Simulation summary

LAK + Landauer transport run on the fcc Cu(111) / 4 atomic planes of rock-salt TaC(001) / fcc Cu(111) junction, listed from the bottom up, matched at 9:5:9 surface cells, strained by up to 1.3%, each crystal's close-packed rows turned from the last one's by 16° then 16°, the two leads aligned (remark: the same calculation in r2SCAN missed its lab check on sharp joins of pure metals; an idealized interface) finished: resistance-area product = 2.07 fΩ m², R̄ = 69.8 %, Landauer G/A = 0.3368 ×10¹⁵ S/m²
r²SCAN-D4/SMD//B3LYP-D4 run on the aqueous reaction HF + H10N6OSi4 (SMILES O[Si]12N[SiH]3N[SiH](N[SiH](N3)N1)N2) → H11FN6OSi4 (SMILES N[SiH]1N[SiH]2N[SiH](N1)N[Si](O)(F)N2), undissociated molecules at 1 mol/L in pure water, no explicit solvent (remark: checked against only a few measurements; the continuum hydrates HF too weakly) finished: free energy of reaction ΔGr (T = 25 °C) = -135.8 kJ mol⁻¹
HSE06 run on polar orthorhombic (Pca21) ZrO₂ with Bi on 12.5% of the cation sites and compensating vacancies on 3.12% of the O sites, σ = 0, Zr₂₈Bi₄O₆₂ SQS (one configuration), monodomain, direction 1 = longest axis, direction 3 = +P defined from the fluorite structure (remark: not checked against measurements) finished: piezoelectric stress constant e33 = -1.54 C m⁻², piezoelectric stress constant e31 = -2.17 C m⁻², piezoelectric stress constant e32 = -1.83 C m⁻², piezoelectric stress constant e15 = -0.46 C m⁻², piezoelectric stress constant e24 = 0.56 C m⁻²
r²SCAN+rVV10 run on wurtzite AlN alloyed with Zn at 2.08% of the metal sites and O at 2.08% of the non-metal sites, zero stress, one Al₄₇ZnN₄₇O special quasirandom structure (SQS), single-domain finished: frozen-ion piezoelectric constant e33 = -0.44 C m⁻², internal-relaxation part of the piezoelectric stress coefficient e33 = 1.94 C m⁻², frozen-ion elastic constant C33 = 471 GPa
detailed balance with unit sticking on optB88-vdW//rev-vdW-DF2 run on MoOCl₃* on Si-terminated Mo₅Si₃(110) (remark: the same calculation in rev-vdW-DF2 missed its lab check on binding energies; a bond is so stretched that an adsorbate may be little more than its pieces) finished: log10 of the rate constant for desorption in s⁻¹ at 200 °C = -15.0, log10 of the rate constant for desorption in s⁻¹ at 300 °C = -9.0, log10 of the rate constant for desorption in s⁻¹ at 400 °C = -4.8
r²SCAN ΔSCF run on alpha-Al2O3 in R-3c, Zn on Al's site next to a vacancy of O, charge +1, atom: Zn with 5 O at 1.91 to 2.10 Å, part of the defect (remark: such values missed their lab check, which had only other elements) finished: Zn 2p BE shift referenced to the zinc-on-aluminum defect with charge -1 = 1.53 eV, initial-state component of the Zn 2p XPS chemical shift, referenced to zinc substituting for aluminum in the -1 charge state = 1.87 eV, final-state component of the Zn 2p CLS (vs. Zn_Al with q = -1) = -0.34 eV
ωB97M-V//r²SCAN+rVV10 run on CoCl2(10-14), reaction Co* + NH3(g) → Co(NH3)* at a top Co atom (originally bonded to 5 Cl), 1.49 nm² cell (remark: not checked against measurements) finished: ligand-uptake reaction energy = -1.14 eV
r²SCAN on r²SCAN+rVV10 geometries run on vitreous HfAl₂O₅, reaction Hf-O + H2O → Hf-OH + H-O of one molecule with one Hf-O bond, mean of representative bonds, n = 3 (remark: the same calculation in r2SCAN+rVV10 missed its lab check on reaction energies; a learned potential made the glass; the search is unsure in glasses with a metal; many such bonds gave no path; at some sites the attacked bond doesn't fully break) finished: overall reaction energy from the free gas molecule and guest-free glass to the product (negative if downhill) = 0.30 eV
CCSD(T)//ωB97X-D3(BJ) run on gas-phase dissociative electron attachment e⁻ + InH3(SMe2) → InH2(SMe2)⁻ + H (remark: not checked against measurements) finished: 0 K thermochemical threshold energy = 2.00 eV
HSE06 ΔSCF on r²SCAN geometries run on monoclinic hafnium oxide in #14, Hfᵢ, charge 0, atom: O with 4 Hf at 2.10 to 2.19 Å, 2.1 Å from the defect (remark: such values missed their lab check) finished: O 1s binding energy shift with respect to the corresponding site in the pristine bulk = 0.42 eV, O 1s core-level binding energy shift relative to the average over O sites in the perfect crystal = 0.16 eV
HSE06 run on gadolinium–silicon co-doped tetragonal ZrO₂ (P42/nmc), on 12.5% and 6.25% of cation sites respectively, with 3.12% of O sites vacant as compensation, fully relaxed, single Zr₂₆Gd₄Si₂O₆₂ SQS (remark: not checked against measurements; the tetragonal cell is distorted, and is tetragonal only on average; 4f levels left out) finished: calculated band-gap energy (counting any defect levels) = 5.31 eV
LAK on r²SCAN geometries run on a-InGaZnO (In:Ga:Zn = 2:1:2), O atom (bonded to 3 In and 1 Ga; 3.97 Å from the defect) at interstitial H (charge +1; as a hydroxyl; nearest metals Ga at 2.4 Å, In at 2.4 Å, In at 2.7 Å, Zn at 2.8 Å and Zn at 3.0 Å) (remark: such values missed their lab check; a learned potential made the glass) finished: C_Q (e²qQ/h) of ¹⁷O = -1.09 MHz
r²SCAN ΔSCF on r²SCAN+rVV10 geometries run on bare CoSi₂(111) slab whose topmost trilayer is Si–Co–Si, surface Co atom (bonded to 7 Si, and to S of the adsorbate; 0.3 Å below the adsorbate-free surface's top heavy atom) beside intact adsorbed H2S, coverage = 0.91/nm2 (remark: its lab check passed, but had no case like this; at best metastable, as a reacted form is lower) finished: binding energy offset of the cobalt 2p3/2 photoemission peak from the substrate's own peak = -0.15 eV, ΔBE_initial(Co 2p3/2) vs. substrate peak = 0.03 eV, final-state contribution to the Co 2p3/2 core-level shift relative to the substrate peak = -0.18 eV
B3LYP-D4/C-PCM with 12 explicit outer waters run on [Al(C₆H₄O₂)(OH)(H₂O)₃](aq), octahedral, singlet, ligand bound by 2 phenolic O; ligand, in any protonation state: catecholate finished: mean bond length from Al to the ligand's phenolic O = 1.901 Å, mean Al–O(hydroxido) bond length = 1.827 Å, average Al–OH₂ bond length = 1.954 Å, total number of HBs donated to the outer solvating waters = 6, number of hydrogen bonds donated to the solute by outer-shell water molecules = 6
HSE06 on r²SCAN geometries run on a-InGaZnO (In:Ga:Zn = 1:3:6), O atom (bonded to 2 Ga and 1 Zn at 1.79 to 2.08 Å), defect-free, melt-quenched sample 2 (remark: such values missed their lab check; a learned potential made the glass) finished: C_Q (e²qQ/h) of ¹⁷O = 5.34 MHz
r²SCAN run on tetragonal-phase MoSi₂(110) / TiN(111) (Ti-terminated) coincidence interface containing interstitial H, Γ = 1/0.71 atoms/nm², 4:9 interface supercell, twisted by 0.1°, TiN lattice strained 0.9% and 0.6% (remark: not checked against measurements; an idealized interface, with no sites tried inside the TiN) finished: most negative segregation energy from an interstitial site in bulk MoSi₂ (negative if segregation is favoured) = -1.39 eV
scalar-relativistic r²SCAN run on isolated Se⁰–Sr⁰ atom pair, energetically most favorable electronic state identified finished: E(next) − E(lowest) for the electron configurations found at R = 1.1 Å = 0.37 eV, E(next) − E(lowest) for the electron configurations found at R = 1.2 Å = 0.82 eV, E(next) − E(lowest) for the electron configurations found at R = 1.3 Å = 0.22 eV, E(next) − E(lowest) for the electron configurations found at R = 1.4 Å = 0.11 eV, E(next) − E(lowest) for the electron configurations found at R = 1.8 Å = 0.75 eV
HSE06 on r²SCAN+rVV10 geometries run on 4-layer MoS₂ with AbA BcB AbA BaB stacking, site letters run upward through the stack, cations lowercase and anions uppercase (remark: not checked against measurements) finished: difference in mean electrostatic potential at the atomic sites (layer 2 minus layer 1, counted from the bottom) = -42.4 mV, difference in mean electrostatic potential at the atomic sites (layer 3 minus layer 2, counted from the bottom) = 49.7 mV, difference in mean electrostatic potential at the atomic sites (layer 4 minus layer 3, counted from the bottom) = -6.7 mV
B3LYP-D4/C-PCM with 12 explicit outer waters run on aqueous [NbO(C6H5O2)(OH)2(H2O)], octahedral, singlet, ligand bound by 1 phenolic O and 1 phenolic OH, protonated at coordinated phenolic O; ligand, in any protonation state: catecholate finished: number of hydrogen bonds donated to the solute by outer-shell water molecules = 5
transition-state theory on r²SCAN+rVV10 with PBEsol's prefactor run on Mo/Mo(110), single adatom at a close-packed step with alternating Mo and Ti edge atoms (remark: this method missed its lab check on barriers; the adatom is metastable, as it's lower once it enters or rearranges the surface; the program warned about an electronic state; the slab's magnetism may be an artefact; the added element's arrangement is assumed; the prefactor is assumed, and may be tenfold off) finished: step-edge exchange rate per path for adatom descent at 25 °C = 2.1 s⁻¹, step-edge exchange rate per path for adatom descent at 100 °C = 530 s⁻¹, step-edge exchange rate per path for adatom descent at 250 °C = 300000 s⁻¹, step-edge exchange rate per path for adatom descent at 400 °C = 1e+07 s⁻¹
r²SCAN run on a-InGaZnO (In:Ga:Zn = 10:1:1), O atom (neighbours Ga at 1.87 Å (which has 4 O), In at 2.11 Å (5 O), In at 2.22 Å (5 O)), defect-free, melt-quenched sample 1 (remark: not checked against measurements; a learned potential made the glass) finished: initial-state O 1s core-level shift (CLS) from the mean O binding energy in the defect-free film = 0.50 eV
r²SCAN run on HfO₂ in the monoclinic P21/c phase with cation-site fractions of 6.25% Y and 6.25% Sc and a compensating O-site vacancy fraction of 3.12%, fully relaxed, single Hf₂₈Y₂Sc₂O₆₂ SQS (remark: not checked against measurements) finished: total energy relative to the ferroelectric orthorhombic phase (Pca21) = -51.0 meV per formula unit
PBEsol on HSE06 geometries run on IGZO in #10, Zn_{In}, Ga and Zn ordered in rows, charge 0, spin 1/2, on the In site with 6 O at a mean 2.19 Å, about C2h symmetry, nucleus: Zn with 6 O at 2.04 to 2.29 Å, part of the defect, 2.04 Å from the atom with the most spin (remark: the isotropic part lacks core polarization) finished: a_iso(⁶⁷Zn) = -32.3 MHz, axial hyperfine parameter b(⁶⁷Zn) (where A∥ = a + 2b) = -12.0 MHz
HSE06 run on tetragonal (P42/nmc) Hf0.5Zr0.5O2 with Al on 6.25% of the cation sites, Y on 6.25% of the cation sites and compensating vacancies on 3.12% of the O sites, stress-free, one quasi-random Hf14Zr14Al2Y2O62 cell (remark: the same calculation in r2SCAN+rVV10 missed its lab check; the tetragonal cell is distorted, and is tetragonal only on average) finished: tr(ε^S)/3 (static, relative) = 26.9, ε_min^S (static, smallest principal value) = 23.2, middle principal static relative permittivity at fixed strain = 26.8, highest principal static k value at fixed strain = 30.7